First-principles data

hexagonal LaAu3Al2 (P6/mmm, no. 191) by r2SCAN meta-GGA => ΔH_f -0.6 eV atom⁻¹
trigonal TeAs2 (P-3m1, no. 164) by DFT-LDA (remark: doubtful: it includes the strain energy of another functional's geometry) => ΔH_f 0.0 eV atom⁻¹
hexagonal Nb4AlN3 (P63/mmc, no. 194) by DFT (PBEsol) => ΔH_f -1.0 eV atom⁻¹
cubic LaCu7O12 (Im-3, no. 204) by MACE-MPA-0 (machine-learned potential) => ΔH_f -1.0 eV atom⁻¹
trigonal LaHBrI (P-3m1, no. 164) by MS-B86bl (remark: doubtful: it includes the strain energy of another functional's geometry) => ΔH_f -1.5 eV atom⁻¹
orthorhombic K2SI3Br3 (Fmm2, no. 42) by DFT-LDA => ΔH_f -1.0 eV atom⁻¹
tetragonal Ba2Ca2AsBiS (I4mm, no. 107) by vdW-DF (remark: doubtful: it includes the strain energy of another functional's geometry) => ΔH_f -1.5 eV atom⁻¹
trigonal Ti3NO2 (P-3m1, no. 164) by OFR2 => ΔH_f -2.3 eV atom⁻¹
rhombohedral Ag2RuBr6 (R-3, no. 148) by DFT (PBEsol) (remark: doubtful: it includes the strain energy of another functional's geometry) => ΔH_f -0.4 eV atom⁻¹
hexagonal La3CuHfSe7 (P63, no. 173) by r2SCAN meta-GGA => ΔH_f -1.9 eV atom⁻¹
tetragonal UAuP2 (I4/mmm, no. 139) by DFT (PBEsol) => ΔH_f -0.6 eV atom⁻¹
CsAgPtF6 (P312) by r2SCAN meta-GGA => ΔH_f -1.9 eV atom⁻¹
trigonal In2AlAs3 (P-3m1, no. 164) by r2SCAN meta-GGA => ΔH_f -0.2 eV atom⁻¹
cubic NaAu3MnTe4 (P-43m, no. 215) by r2SCAN meta-GGA => ΔH_f -0.3 eV atom⁻¹
cubic NpZn3 (Pm-3m, no. 221) by r2SCAN meta-GGA (remark: not the ground state) => ΔH_f 0.1 eV atom⁻¹
Ag2ZnSiSe2Te2 (C2) by BEEF-vdW => ΔH_f -0.2 eV atom⁻¹
hexagonal PdIrNi2Ge2 (P-6m2, no. 187) by MS-B86bl => ΔH_f -0.2 eV atom⁻¹
K2LiSb (Cmcm) by HSE06 hybrid DFT => ΔH_f -0.5 eV atom⁻¹
tetragonal Hg5S2Te3 (I-4m2, no. 119) by PET-OMat-S (machine-learned potential) => ΔH_f -0.1 eV atom⁻¹
orthorhombic Pd2CuSb (Immm, no. 71) by DFT (PBEsol) => ΔH_f -0.3 eV atom⁻¹
rhombohedral MoCo3Si4 (R3, no. 146) by BLYP => ΔH_f -0.2 eV atom⁻¹
cubic MgTaRh2 (Fm-3m, no. 225) by r2SCAN-L => ΔH_f -0.6 eV atom⁻¹
monoclinic Hg2Cd2S3Te (Cm, no. 8) by r2SCAN meta-GGA => ΔH_f -0.4 eV atom⁻¹
MgHfO3 (P4mm) by rev-vdW-DF2 => ΔH_f -3.1 eV atom⁻¹
rhombohedral Zr2AlB (R-3m, no. 166) by MACE-MPA-0 (machine-learned potential) => ΔH_f -0.4 eV atom⁻¹
Al4PBiSb2 (I-42m) by DFT (PBEsol) => ΔH_f -0.1 eV atom⁻¹
tetragonal Sc8Ru2ZnHg (I4/mmm, no. 139) by DFT (PBEsol) => ΔH_f -0.3 eV atom⁻¹
rhombohedral MgSc2GeO6 (R3, no. 146) by HSE06 hybrid DFT => ΔH_f -3.0 eV atom⁻¹
tetragonal GdPtPO (P4/nmm, no. 129) by HSE06 hybrid DFT (remark: doubtful: it includes the strain energy of another functional's geometry) => ΔH_f -2.0 eV atom⁻¹
orthorhombic Cu2SnSiP4 (Ama2, no. 40) by PET-OMAD-S (machine-learned potential) => ΔH_f -0.1 eV atom⁻¹
orthorhombic Pd5Ge (Cmme, no. 67) by MACE-MPA-0 (machine-learned potential) => ΔH_f -0.2 eV atom⁻¹
SrAl2HfO6 (P-6m2) by DFT (PBEsol) => ΔH_f -2.3 eV atom⁻¹